When CaScMg6B4 (P3m1) is calculated with r²SCAN, from the optical spectrum, the plasma energy of the free electrons is 4.33 eV. We ran r²SCAN, from the optical spectrum on Ba6PdPt (P312) and found that its plasma energy of the free electrons is 1.95 eV. We ran PBEsol, from the optical spectrum on BaMg₂NiH₈ (P3̄m1, #164) (wavelength: 633, thickness: 10) and found that its plasma energy of the free electrons is 2.70 eV. We ran r²SCAN, from the optical spectrum on LiBaIn3 (I-4m2) and found that its plasma energy of the free electrons is 4.11 eV. We ran r²SCAN, from the optical spectrum on ScGa₃Al₂ (P4mm, #99) and found that its plasma energy of the free electrons is 5.62 eV. When LiZnIn (P6₃/mmc, #194) is calculated with r²SCAN, from the optical spectrum, the plasma energy of the free electrons is 6.74 eV. When BaPt2Al2 (P4/nmm) is calculated with r²SCAN+rVV10, from the optical spectrum, the plasma energy of the free electrons is 4.80 eV. When Li₂PdPt (P6̄m2, #187) (wavelength: 633, thickness: 10) is calculated with PBE, from the optical spectrum, the plasma energy of the free electrons is 6.35 eV. We ran r²SCAN+rVV10, from the optical spectrum on SrSb3 (Pm-3m) and found that its plasma energy of the free electrons is 7.15 eV. When RhTe₂ (Pnnm, #58) is calculated with r²SCAN, from the optical spectrum, the plasma energy of the free electrons is 4.13 eV. When Mg₆AuGa₂ (P6̄2c, #190) is calculated with r²SCAN, from the optical spectrum, the plasma energy of the free electrons is 4.46 eV. When SrTl₄ (I4/mmm, #139) is calculated with r²SCAN, from the optical spectrum, the plasma energy of the free electrons is 5.98 eV.